Computed values

crystal & space group & functional & result \\
\hline
La2VZnN & P4/mmm & r2SCAN & nearest-neighbour V–N distance 1.93 Å; nearest-neighbour La–N distance 2.65 Å; nearest-neighbour La–Zn distance 3.28 Å \\
In$_4$La$_3$Ca & P4/mmm & r2SCAN & nearest-neighbour Ca–In distance 3.29 Å; nearest-neighbour La–In distance 3.43 Å \\
Ir$_{12}$Sc$_2$P$_7$ & P$\bar{6}$ & r2SCAN & nearest-neighbour Ir–P distance 2.24 Å; nearest-neighbour Sc–Ir distance 2.94 Å; nearest-neighbour Sc–P distance 2.94 Å \\
CsH2PO4 & P21/c & r2SCAN & nearest-neighbour H–O distance 1.00 Å; nearest-neighbour P–O distance 1.50 Å; nearest-neighbour Cs–O distance 3.12 Å \\
PtRh$_4$Y$_5$ & P4/mmm & r2SCAN & nearest-neighbour Y–Rh distance 2.96 Å; nearest-neighbour Y–Pt distance 2.99 Å \\
SnHf$_2$N & R3m & r2SCAN & nearest-neighbour Hf–N distance 2.25 Å; nearest-neighbour Hf–Sn distance 3.02 Å \\
BiBa$_2$Te$_4$ & C2/m & r²SCAN+rVV10 & nearest-neighbour Bi–Te distance 3.12 Å; nearest-neighbour Ba–Te distance 3.53 Å \\
ErBr3 & C2/m & r²SCAN+rVV10 & nearest-neighbour Er–Br distance 2.76 Å \\
Cs2Li2TeSe & P4mm & r²SCAN+rVV10 & nearest-neighbour Li–Se distance 2.74 Å; nearest-neighbour Li–Te distance 2.83 Å; nearest-neighbour Cs–Li distance 3.57 Å; nearest-neighbour Cs–Te distance 3.72 Å \\
Zn$_6$Ni$_6$Ca & Immm & r2SCAN & nearest-neighbour Ni–Zn distance 2.43 Å; minimum Ni–Ni interatomic distance 2.46 Å; nearest-neighbour Ca–Zn distance 2.80 Å \\
SnNbRu$_2$ & I4/mmm & r2SCAN & nearest-neighbour Ru–Nb distance 2.76 Å; nearest-neighbour Ru–Sn distance 2.76 Å \\
Cu$_3$Ca$_2$ & Immm & r2SCAN & minimum Cu–Cu interatomic distance 2.50 Å; nearest-neighbour Ca–Cu distance 3.05 Å \\